DFT results

gas-phase abstraction MoH2Cp2 + OH → MoHCp2 + H2O | transition-state theory with Eckart tunneling on PBE0-D3(BJ)//ωB97X-D3(BJ) (remark: not checked against measurements; overstated, as the saddle lies below the reactants) | base-10 logarithm of the limiting high-pressure rate constant k_∞ in cm³ molecule⁻¹ s⁻¹ at 100 °C: -9.4 | base-10 logarithm of the limiting high-pressure rate constant k_∞ in cm³ molecule⁻¹ s⁻¹ at 200 °C: -9.7 | base-10 logarithm of the limiting high-pressure rate constant k_∞ in cm³ molecule⁻¹ s⁻¹ at 300 °C: -10.1 | base-10 logarithm of the limiting high-pressure rate constant k_∞ in cm³ molecule⁻¹ s⁻¹ at 400 °C: -10.4
gas-phase silylation Rh(EtCp)(chd) + SiH4 → Rh(SiH3)(chd) + EtCpH, EtCpH: 1-ethylcyclopentadiene, chd: 1,3-cyclohexadiene | transition-state theory with Eckart tunneling on PW6B95-D3(BJ)//ωB97X-D3(BJ) (remark: not checked against measurements; part of the path wasn't followed, so the barrier may be higher) | base-10 logarithm of the limiting high-pressure rate constant k_∞ in cm³ molecule⁻¹ s⁻¹ at 100 °C: -33.3 | base-10 logarithm of the limiting high-pressure rate constant k_∞ in cm³ molecule⁻¹ s⁻¹ at 200 °C: -27.9 | base-10 logarithm of the limiting high-pressure rate constant k_∞ in cm³ molecule⁻¹ s⁻¹ at 300 °C: -25.1 | base-10 logarithm of the limiting high-pressure rate constant k_∞ in cm³ molecule⁻¹ s⁻¹ at 400 °C: -23.3
gas-phase ligand exchange Rh(CH2CHCHCH2)Cp + Al(CH3)3 → Rh(CH2CHCHCH2)(CH3) + Al(CH3)2Cp | transition-state theory with Eckart tunneling on r²SCAN-D4//ωB97X-D3(BJ) (remark: not checked against measurements; in ωB97M-V at 300 °C it's limited by the products' separation, so only an upper bound) | base-10 logarithm of the limiting high-pressure rate constant k_∞ in cm³ molecule⁻¹ s⁻¹ at 100 °C: -33.6 | base-10 logarithm of the limiting high-pressure rate constant k_∞ in cm³ molecule⁻¹ s⁻¹ at 200 °C: -28.1 | base-10 logarithm of the limiting high-pressure rate constant k_∞ in cm³ molecule⁻¹ s⁻¹ at 300 °C: -24.5 | base-10 logarithm of the limiting high-pressure rate constant k_∞ in cm³ molecule⁻¹ s⁻¹ at 400 °C: -22.0
RhCl(PF3)2 + Si2H6 → Rh(SiH3)(PF3)2 + SiH3Cl (silylation, gas phase) | transition-state theory with Eckart tunneling on PW6B95-D3(BJ)//ωB97X-D3(BJ) (remark: not checked against measurements; in ωB97M-V at 300 °C it's limited by collisions, so only an upper bound; a far lower saddle may exist; overstated, as the saddle lies below the reactants) | base-10 logarithm of the limiting high-pressure rate constant k_∞ in cm³ molecule⁻¹ s⁻¹ at 100 °C: -9.5 | base-10 logarithm of the limiting high-pressure rate constant k_∞ in cm³ molecule⁻¹ s⁻¹ at 200 °C: -9.5 | base-10 logarithm of the limiting high-pressure rate constant k_∞ in cm³ molecule⁻¹ s⁻¹ at 300 °C: -9.4 | base-10 logarithm of the limiting high-pressure rate constant k_∞ in cm³ molecule⁻¹ s⁻¹ at 400 °C: -9.5